First-principles data

When Th₂AsTeCl₃ in Cmcm is calculated with r2SCAN+rVV10, the calculated band gap is 0.18 eV. When dysprosium aluminate perovskite is calculated with hybrid DFT (HSE06), the enthalpy of formation is -3.48 eV atom⁻¹. Experimentally, it has a formation enthalpy of -1794.6 kJ/mol (perovskite, 298 K). When LaCuOTe (lanthanum copper oxytelluride) in P4/nmm is calculated with hybrid DFT (HSE06), the V/N is 20.6 Å³/atom. We ran DFT (r2SCAN) on Gd₂Ta₁₁Os₇ in P2/m and found that its mass density is 17.45 g/cm3, its crystal binding energy relative to isolated atoms is 7.88 eV atom⁻¹ and its electronic density of states at the Fermi level N(E_F) is 0.49 per eV per atom. When KAuO₂ (potassium aurate) in C2/m is calculated with r2SCAN+rVV10, the enthalpy of formation is -0.92 eV atom⁻¹. We ran DFT (r2SCAN) on Cs₄Ni₃RhO₈ in Amm2 and found that its V/N is 22.4 Å³/atom. We ran hybrid DFT (HSE06) on Cs₅Sc₂Ga₃S₁₀ in C2/c and found that its V/N is 33.8 Å³/atom. We ran DFT (r2SCAN) on CsV₃Pb₄Bi in P6/mmm and found that its V/N is 29.8 Å³/atom. When MgRh2P2 in P3221 is calculated with DFT (r2SCAN), the mass density is 5.82 g/cm3, the crystal binding energy relative to isolated atoms is 4.54 eV atom⁻¹ and the electronic density of states at the Fermi level N(E_F) is 0.052 per eV per atom. We ran DFT-PBE on TmSbTe in P4/nmm and found that its V/N is 27.7 Å³/atom. When MnP₂O₅F₂ in C2 is calculated with r2SCAN+U, the enthalpy of formation is -2.51 eV atom⁻¹. We ran DFT-PBE on Eu₈O₉Br₂ in P3̄m1 and found that its magnetic moment is 0.00 μB/atom. We ran r2SCAN+rVV10 on Tl3AgTe2 in P21/m and found that its modulus of elasticity in shear is 11 GPa and its modulus of elasticity in tension is 28 GPa. We ran DFT (r2SCAN) on KLi2AlH6 in I4/mmm and found that its enthalpy of formation is -0.24 eV atom⁻¹. When IrSeI in P4₂/mmc is calculated with rev-vdW-DF2, the mass density is 8.42 g/cm3 and the electronic density of states at the Fermi level N(E_F) is 0.125 per eV per atom. We ran DFT-PBE on TaOsSb in F4̄3m and found that its magnetic moment is 0.00 μB/atom.